crystal & symmetry & system & theory & remark & result \\
\hline
Ir & - & (0001) film, about 13 Å thick & HISS+SOC & - & density of states within about 0.2 eV of the Fermi level 0.738 states/eV per atom \\
MgHfCuZn & F-43m & - & DFT (r2SCAN) & - & density of states within about 0.2 eV of the Fermi level 0.370 states/eV per atom; mean Fermi velocity 6.755 10⁵ m/s \\
YMnPdSi2(100) surface & I-4m2 & thickness t = 6.0 Å & DFT-PBEsol & - & density of states within about 0.2 eV of the Fermi level 0.832 states/eV per atom; spin polarisation near the Fermi level -13.57 %; largest spin moment on one atom 3.091 μB \\
Mg5Sb & Cmmm & (100) surface, 4.4 Å film & DFT-PBEsol & - & density of states within about 0.2 eV of the Fermi level 0.534 states/eV per atom \\
MgLaPd2Ge2 & P-3m1 & (10-10) surface, 7.5 Å film & v2-sregTM & - & density of states within about 0.2 eV of the Fermi level 0.561 states/eV per atom \\
Ca6Mg5Al & Immm & (100) surface, 8.2 Å film & DFT-PBEsol & - & density of states within about 0.2 eV of the Fermi level 0.865 states/eV per atom \\
Ta3Ru4Al & P4/mmm & (110) surface, 6.5 Å film & hybrid DFT (HSE06) & - & density of states within about 0.2 eV of the Fermi level 0.522 states/eV per atom \\
Sr3Pt4Ge2(110) surface & C2/m & thickness t = 7.9 Å & hybrid DFT (HSE06) & - & density of states within about 0.2 eV of the Fermi level 0.380 states/eV per atom \\
Hf2CuZn6(10-10) surface & P-3m1 & thickness t = 9.2 Å & HSE12s & - & density of states within about 0.2 eV of the Fermi level 0.472 states/eV per atom \\
wurtzite InBi & - & - & DFT-PBEsol & - & density of states within about 0.2 eV of the Fermi level 0.053 states/eV per atom \\
NbPtCu(11-20) surface & P-6m2 & thickness t = 8.6 Å & DFT-PBEsol & - & density of states within about 0.2 eV of the Fermi level 0.900 states/eV per atom \\
CaPd4P2(001) surface & P42/mnm & thickness t = 9.2 Å & r2SCAN+D3(BJ) & - & density of states within about 0.2 eV of the Fermi level 0.541 states/eV per atom \\
MnCo2Al & Fm-3m & - & PBEsol+SOC & - & density of states within about 0.2 eV of the Fermi level 0.523 states/eV per atom; largest spin moment on one atom 2.607 μB; largest orbital moment on one atom, in size 0.015 μB \\
Zr3Cr2N5(100) surface & C2/m & thickness t = 8.8 Å & hybrid DFT (HSE06) & - & density of states within about 0.2 eV of the Fermi level 0.111 states/eV per atom; spin polarisation near the Fermi level -21.39 %; largest spin moment on one atom 2.981 μB \\
VPd2 & - & (100)-oriented slab, thickness t ≈ 12 Å & DFT (r2SCAN) & - & density of states within about 0.2 eV of the Fermi level 0.903 states/eV per atom \\
PdCuIn4 & I422 & (100) surface, 13.2 Å film & DFT (r2SCAN) & - & density of states within about 0.2 eV of the Fermi level 0.420 states/eV per atom \\
Cr3C2(0001) surface & R-3c & thickness t = 4.5 Å & DFT-PBEsol & - & density of states within about 0.2 eV of the Fermi level 0.847 states/eV per atom; spin polarisation near the Fermi level 5.19 %; largest spin moment on one atom 0.559 μB \\
Ta2MoN3(110) surface & Pmc21 & thickness t = 8.2 Å & optPBE-vdW & - & density of states within about 0.2 eV of the Fermi level 0.423 states/eV per atom \\
Ti2TaIr(110) surface & P4/mmm & thickness t = 6.5 Å & v2-sregTM & - & density of states within about 0.2 eV of the Fermi level 1.149 states/eV per atom \\
Ti3Ta2C4(001) surface & C2/m & thickness t = 13.0 Å & vdW-DF-C09 & - & density of states within about 0.2 eV of the Fermi level 0.528 states/eV per atom \\
VNiGe & P21/m & - & r2SCAN+rVV10 & - & density of states within about 0.2 eV of the Fermi level 0.564 states/eV per atom \\
Zr4C3P(11-20) surface & R-3m & thickness t = 6.7 Å & r2SCAN+SOC & - & density of states within about 0.2 eV of the Fermi level 0.386 states/eV per atom \\
Ba2Bi & I4/mmm & (100) surface, 10.4 Å film & DFT (r2SCAN) & - & density of states within about 0.2 eV of the Fermi level 0.566 states/eV per atom \\
ScSbSe(110) surface & P4/nmm & thickness t = 13.4 Å & r2SCAN+rVV10 & doubtful & density of states within about 0.2 eV of the Fermi level 0.473 states/eV per atom \\